compound  symmetry  system  method  remark  result  observed
orthorhombic WTi2Ge6  C222  +3% (001) biaxial strain  MACE-MPA-0 (machine-learned potential)  -  cell volume per atom 16.4 Å³ per atom  -
orthorhombic AlBAsSb  Pmm2  -  GGA-PBEsol  -  density of states within about 0.2 eV of the Fermi energy 0.075 states/eV per atom  -
monoclinic Ga2Mn9Pr3Ge3  Pm  -  GGA-PBE  -  E_f 0.01 eV per atom  -
monoclinic Ti4Pb2O9F2  C2/m  -  optB88-vdW  -  computed Eg^dir 2.635 eV  -
tetragonal Pb4ZnSSe4  I4mm  -  rev-vdW-DF2  -  E_f -0.51 eV per atom  -
B1 caesium chloride  -  -  GGA-PBEsol  -  static εr 6.1  CsCl (Pm-3m): static permittivity 7.2 (table mostly at 300 K)
orthorhombic Pb4SSeTe2  Pmm2  +0.8% (001) biaxial strain  GGA-PBE  -  cell volume per atom 32.4 Å³ per atom  -
trigonal TiSnTe4  P-3m1  -  r²SCAN  doubtful: it includes the strain energy of another functional's geometry  E_f -0.44 eV per atom  -
SnTiS4  -  free-standing 2D crystal, ε_biax = -3% in plane  GGA-PBE  -  lowest Γ-point phonon frequency excluding acoustic modes (imaginary reported as negative) -125.9 cm^-1  -
monoclinic Ni4WNb3Si4  Pm  -  GGA-PBEsol  -  a-axis lattice constant 6.146 Å; b-axis length 3.630 Å; c 7.005 Å; volumetric mass density 8.602 g/cc; average distance from each atom to its closest neighbor 2.383 Å; conventional-cell β 90.58 °  -
α-Sr3P2O8  R-3m  -  mBJ  -  hole effective mass (harmonic mean over directions) 2.411 m0  -
monoclinic AlScY2N4  P2/m  -  PET-OMAD-S (machine-learned potential)  -  E_f -1.64 eV per atom  -